When TiP2 in Pnma is calculated with r2SCAN+rVV10//rev-vdW-DF2 (remark: not checked against measurements), the enthalpy of formation at 298 K from solid Ti and black phosphorus (harmonic approximation) is -0.925 eV atom⁻¹.
We ran PBEsol ΔSCF on r2SCAN+rVV10 geometries on a C atom (bonded to O and Co, and to Ti of the surface) of intact adsorbed CoCp(CO)2 on clean (100)-oriented TiN surface (surface coverage 0.86 nm⁻²) (remark: its lab check passed, but had no case like this; partly dissociated, with a bond stretched by over 18%) and found that its C 1s core-electron binding energy (CEBE) from E_F on a scale anchored to one measured line is 286.01 eV.
When an O atom (bonded to 1 Ga and 3 Zn at 1.91 to 2.08 Å) in non-crystalline Ga-Zn oxide of metal composition Ga:Zn = 1:5 (quenched structure 1, no defects) is calculated with r2SCAN with semicore states (remark: such values missed their lab check; a learned potential made the glass), the ¹⁷O QCC (C_Q) is 2.06 MHz.
When interstitial H near the interface of Al2O3 on As-terminated In0.5Ga0.5As(001) (9.2 Å into the In0.5Ga0.5As from interface 1, the upper As-terminated (001) face of In0.5Ga0.5As against Al2O3, bonded to 1 As + 1 In at charge +1, bonded to 1 Ga at charge -1) is calculated with r2SCAN (remark: one site in one model; one charge is only metastable; the same calculation in HSE06 missed its lab check), the +1/0 trap level above the In0.5Ga0.5As valence band edge is 0.84 eV.
We ran r2SCAN+rVV10//rev-vdW-DF2 on Ru(C2H5)* dissociation to Ru(CH3CH)* + H* at the (10-15) surface of ruthenium (remark: the same calculation in rev-vdW-DF2 missed its lab check) and found that its activation energy from the adsorbed reactant is 0.41 eV.
When substitutional Mo on the Hf site (MoHf) in monoclinic HfO2 (charge +1, spin 1/2, about C1 symmetry, nucleus: Hf with 7 O at 2.03 to 2.24 Å, 3.29 Å from the atom with the most spin) is calculated with HSE06, the Voronoi atomic spin population ρ is 0.001 electrons.
When the aqueous-phase cathodic half-reaction [VOCl(H2O)4]⁺ + H⁺ + e⁻ → [VCl(OH)(H2O)4]⁺ is calculated with LC-ωPBE-D3(BJ)/SMD//B3LYP-D4 with no outer waters (remark: the same calculation in ωB97M-V/SMD missed its lab check; the method's mean absolute error on like measurements is 0.44 V), the standard redox potential (vs. SHE) is 0.54 V.
We ran PBEsol on r2SCAN+rVV10 geometries on a ferroelectric Pca2_1 Hf0.5Zr0.5O2(001) film sandwiched between W(110) electrodes under short-circuit conditions (8 cation planes thick, ordered alloy, bcc W strained to fit the film, abrupt single-domain model, polarization counted from cubic fluorite, with 1/2 O removed and 1/2 N added for each outermost cation at its top interface, polarized away from the top interface) (remark: not checked against measurements) and found that its top-interface CBO shift from the stoichiometric-interface value is 0.05 eV.
When the gas-phase reaction RuCl3 + SiH4 → RuHCl2 + SiH3Cl is calculated with ωB97M-V//PBE0-D3(BJ) (remark: not checked against measurements), the ΔH_298K for the reaction is -71.3 kJ/mol, the Gibbs energy change on reaction at 298 K and 1 bar is -75 kJ/mol, the Gibbs energy change on reaction at 500 K and 1 bar is -78 kJ/mol and the Gibbs energy change on reaction at 700 K and 1 bar is -81 kJ/mol.
When tetragonal (P42/nmc) Hf0.5Zr0.5O2:Gd with Gd at a cation-site fraction of 6.25% and compensating V_O at an O-site fraction of 1.56% (fully relaxed, single Hf15Zr15Gd2O63 SQS) is calculated with r2SCAN+rVV10 (remark: the tetragonal cell is distorted, and is tetragonal only on average; the atoms moved further after the cell was relaxed, which leaves some stress), the effective coordination of Gd atoms is 7.8, the mean bond length of gadolinium atoms is 2.352 angstrom, the effective coordination of Hf atoms is 6.4, the mean bond length of hafnium atoms is 2.124 angstrom, the effective coordination of Zr atoms is 6.8 and the mean bond length of zirconium atoms is 2.159 angstrom.
When LuRu in Pm-3m (geometry optimized at the r²SCAN level) is calculated with r2SCAN + Boltzmann transport with a constant relaxation time (remark: this method missed its lab check on Hall coefficients for a constant mean free path), the ordinary Hall effect (OHE) coefficient at 295 K (weak field, negative for electrons) is 0.462 ×10⁻¹⁰ m³/C.
When BH2F* dissociation to BHF* + H* at the (211) surface of rhodium is calculated with optB88-vdW//rev-vdW-DF2 (remark: the same calculation in rev-vdW-DF2 missed its lab check; further bonds break past the saddle; the top lies below the separated reactants or products), the activation energy from the adsorbed reactant is 0.04 eV and the apparent activation barrier, referenced to the gas-phase reactant is -1.89 eV.
When a CsCl-type NiAl bicrystal with S-for-Al substitution at its Σ5 (310)[001] symmetric tilt boundary (solute coverage 1.29 atoms/nm²) is calculated with r2SCAN (remark: not checked against measurements), the most-stable-site segregation energy, bulk NiAl same-site reference, negative when bound is -1.66 eV.
When Ru2B3 in P63/mmc (geometry optimized at the r²SCAN level) is calculated with r2SCAN + SOC + Boltzmann transport with a constant mean free path (remark: the same calculation in r2SCAN missed its lab check), the single-band carrier concentration at 295 K from the absolute value of the mean R_H is 2.83 ×10²² cm⁻³ and the μ_Hall/ℓ (T = 295 K, MFP ℓ in nm) is 1.49 cm²/(V s).
We ran HSE06 (partly with r2SCAN force constants) + T-matrix and Boltzmann transport on substitutional Zr on the Al site (ZrAl) in α-Al2O3 in R-3c (charge state +1, free-carrier scattering neglected, defect concentration 1 × 10²⁰ cm⁻³, directionally averaged) (remark: the same calculation in r2SCAN missed its lab check on dopants that give free carriers; the defect's scattering is probably a little low) and found that its lattice thermal conductivity at 300 K with a boundary scattering length of 20 nm is 10.7 W/(m K), its lattice thermal conductivity at 300 K with a boundary scattering length of 100 nm is 16.2 W/(m K) and its lattice thermal conductivity at 300 K with a boundary scattering length of 1000 nm is 23.0 W/(m K).
We ran r2SCAN on vacancy-mediated Cu diffusion in Nb2N in P-31m (substitutional on the Nb site, paired with V_Nb) and found that its QTAIM (Bader) net atomic charge of Cu at the saddle point is -0.09 e, its μ(Cu) at the transition state is 0.0 μ_B, its transition-state relaxation volume is -3.8 Å3, its shortest Cu-N interatomic distance at the saddle point is 2.23 angstrom and its shortest Cu-Nb interatomic distance at the saddle point is 2.74 angstrom.
When hexafluorobutadiene adsorbed on bare RuAl(110) (coverage 1.00 per nm², intact) is calculated with vdW-DF2 (remark: at best metastable, as a reacted form is lower in r2SCAN+rVV10), the length of the shortest adsorbate-to-surface C-Ru bond is 2.13 angstrom.
When substitutional In on the Li site (InLi) in LiNbO3-type LiTaO3 is calculated with DD-RSH-CAM, the (2+/0) thermodynamic transition level above the valence band edge is 5.92 eV and the (2+/0) thermodynamic transition level below the conduction band edge is 0.70 eV.
When AlMe3 adsorbed on bare amorphous InGaZnO4 (associative (non-dissociative) adsorption at 0.86 nm⁻²) is calculated with RPBE-D3//r2SCAN+rVV10 (remark: not checked against measurements; one small patch, and a learned potential made the glass; counts from the monomer, though the vapour can be largely dimers; at best metastable, as a reacted form is lower in r2SCAN+rVV10), the energy of adsorption, negative when adsorption is favorable is -1.92 eV.
We ran ωB97M-V/SMD//B3LYP-D4 on the aqueous cleavage of the Hf-O bond of Hf(OH)3-OAl(OH)2(H2O) (a cluster model of doped or mixed HfO2) by OH⁻ (3 more waters included explicitly, 1 mol dm⁻³ etchant, proceeds by hydrolysis) (remark: this method missed its lab check; the metal has fewer neighbors than in many solids, so may react far more easily than its film; the metal may hold too few waters; ωB97M-V's barriers on metals are below measured ones; forms with a further bridge, which can be much lower, were left out) and found that its gas-phase ΔE_el part of the activation Gibbs energy at 25 °C is 78.5 kJ/mol, its implicit solvation term in ΔG‡ (25 °C) is -32.3 kJ/mol, its vibrational zero-point term in the activation Gibbs energy at T = 25 °C is -1.6 kJ/mol, its thermal enthalpy term ΔH‡_therm of the Gibbs energy of activation at 25 °C is -2.6 kJ/mol and its ΔG‡ − ΔH‡ at 25 °C (entropic term, −TΔS‡) is 4.6 kJ/mol.
When AlMe2Cl adsorbed on diamond(111), with one H on each top C atom (associative (non-dissociative) adsorption at 1.14 nm⁻²) is calculated with r2SCAN+rVV10 (remark: not checked against measurements), the E_ads (vs. ½ [AlMe2Cl]2) is 0.26 eV.
When an inhibitor layer of aniline (bound by aniline → C6H6N* + ½ H2) on pristine Cu(111) (A = 1.48 nm² per cell) is calculated with rev-vdW-DF2//r2SCAN+rVV10 (remark: r2SCAN+rVV10 missed its lab check on layers' densities and losses), the differential reaction energy per molecule between coverages of 0 and 0.7 nm⁻² is -0.10 eV, the differential reaction energy per molecule between coverages of 0.7 and 1.3 nm⁻² is -0.05 eV, the differential reaction energy per molecule between coverages of 1.3 and 2 nm⁻² is -0.12 eV, the differential reaction energy per molecule between coverages of 2 and 2.7 nm⁻² is -0.22 eV, the differential reaction energy per molecule between coverages of 2.7 and 3.4 nm⁻² is -0.14 eV and the differential reaction energy per molecule between coverages of 3.4 and 4 nm⁻² is -0.34 eV.
When polar orthorhombic (Pca21) ZrO2 with Ce on 6.25% of the cation sites ((111) film at -1% biaxial strain, one quasi-random Zr30Ce2O64 cell, uniform polarization reversal through the tetragonal structure) is calculated with PBEsol (remark: not checked against measurements), the activation barrier for ferroelectric switching is 33.2 meV per formula unit, the energy difference between the reversed and initial states at fixed dopant positions is 4.9 meV per formula unit and the ½ΔP on switching, c-axis component is 53.5 μC/cm².
When substitutional Ag on the Sn site (AgSn) in inverse spinel Zn2SnO4 in P4122 is calculated with r2SCAN (remark: the spin is unsure), the number of singly occupied orbitals in the +1 charge state is 0.0, the number of singly occupied orbitals in the 0 charge state is 1, the number of singly occupied orbitals in the -1 charge state is 2, the number of singly occupied orbitals in the -2 charge state is 1, the on-site magnetic moment of Ag in the 0 charge state, integrated over the PAW sphere is 0.29 μ_B and the on-site magnetic moment of Ag in the -1 charge state, integrated over the PAW sphere is 0.71 μ_B.
When bis(ethylcyclopentadienyl)ruthenium adsorbed on a full inhibitor layer of (dimethylamino)trimethylsilane (bound by SiMe3(NMe2) + H* → SiC3H9* + C2H7N; 2.8 per nm²), less one molecule per cell, on amorphous SiO2 with 4.1 OH per nm² (1.45 nm² cell) is calculated with r2SCAN+rVV10 (remark: not checked against measurements; one patch of a glass that a learned potential made; the slab has a lower form), the molecular E_ads, negative for exothermic adsorption is -0.76 eV.
We ran r2SCAN on S trapped at a vacancy of Co in CoAl in Pm-3m (S next to 8 Al and 6 Co, including the vacancy's formation, S taken from S2 gas, removed Co referred to the pure element) (remark: not checked against measurements; run without spin, though r2SCAN would give the crystal moments) and found that its dissolution energy neglecting zero-point vibrations is 2.79 eV and its solution energy E_sol including zero-point energy is 2.80 eV.
We ran rev-vdW-DF2 on the step from cyclo[C(CC)CHCHCHCHCH]* and O* (initial state) to cyclo[C(CC)CCHCHCHCH]* and OH* (final state) on the Mo(111) facet (remark: not checked against measurements) and found that its reaction energy with each species adsorbed separately is 0.37 eV.
When the reaction CoCp(CO)2* → Co(cyclo[CCHCHCHCH])(CO)2* + H* on Co/Si-terminated CoSi(100) is calculated with RPBE//rev-vdW-DF2, the activation energy from the adsorbed reactant is 0.34 eV and the apparent activation barrier, referenced to the gas-phase reactant is -0.45 eV.
When an O vacancy near the interface of SiO2 on Si0.5Ge0.5(001) strained to Si (2.7 Å into the amorphous SiO2 from interface 1, at a site bonded to 2 Si) is calculated with HSE06 (remark: one site in one model; shallow levels aren't counted), the stable charge state q for E_F anywhere in the Si0.5Ge0.5 band gap is 0.00 e.
When an O atom (bonded to 2 In and 2 Zn at 1.91 to 2.30 Å) in amorphous InGaZnO_x (In/Ga/Zn molar ratio 1/1/2) (quenched structure 6, no defects) is calculated with HSE06 on r2SCAN geometries (remark: such values missed their lab check; a learned potential made the glass), the ¹⁷O QCC (C_Q) is -1.98 MHz.
When the gas-phase reaction Ti(NMe2)(OH)3 → Ti(NMe2)(OH)2 + OH is calculated with a collision-limit estimate on ωB97M-V//PBE0-D3(BJ) (remark: not checked against measurements), the upper limit of log10 k∞ (k∞ in s⁻¹) at 200 °C is -30.0, the upper limit of log10 k∞ (k∞ in s⁻¹) at 300 °C is -21.7 and the upper limit of log10 k∞ (k∞ in s⁻¹) at 400 °C is -15.9.
When the vacancy (VSi) in Si (ground-state structure at each charge state q) is calculated with HSE06 (remark: the spin is unsure), the P_min (q = -1, E_F at VBM), lowest principal value of the elastic dipole tensor P_ij (P > 0 for expansion) is -25.8 eV, the middle eigenvalue of the elastic dipole tensor, charge state -1, E_F at the valence band maximum (positive for lattice expansion) is -11.0 eV and the largest principal value of the elastic dipole tensor in charge state -1 with the Fermi level at the VBM (positive for lattice expansion) is -4.0 eV.